Computed values

At the DFT-r2SCAN level, W2FeB2 (P4/mbm) shows a mass per unit volume of 14.06 g/cc, a formation energy ΔEcp relative to the most competing phases of -26 meV atom⁻¹, a cohesive energy (E_coh) of 6.97 eV atom⁻¹ and a density of states at the Fermi energy of 0.35 per eV per atom.
According to DFT-r2SCAN, Cs₈Mg₃Cd(SeO₄)₈·24H₂O (P1̄, triclinic) has an enthalpy of formation of -1.3 eV atom⁻¹.
According to DFT-r2SCAN, the (010) surface of MgWB (Cmcm) has a WF of 2.6 eV.
According to DFT-r2SCAN, Ga₄Pd₆Sr (P6̄m2, hexagonal) has a G of 47 GPa and a Young's modulus of elasticity of 125 GPa.
According to DFT-r2SCAN, silver(I) tellurite (P2₁/c, monoclinic) has an enthalpy of formation of -0.6 eV atom⁻¹.
According to r²SCAN+rVV10, Ag₂In₂Se₆Si (Cc, monoclinic) has a mass per unit volume of 5.57 g/cc, a formation energy ΔEcp relative to the most competing phases of -19 meV atom⁻¹ and a cohesive energy (E_coh) of 3.48 eV atom⁻¹. In experiments on it, the density is 5.5941 g/cm³ (monoclinic, calculated from X-ray cell).
According to DFT-r2SCAN, LiPdSi(101̄0) surface (P6₃/mmc, hexagonal) has a WF of 2.8 eV.
At the r²SCAN+U level, double perovskite Ba₂MoNiO₆ shows a G of 77 GPa and a Young's modulus of elasticity of 195 GPa.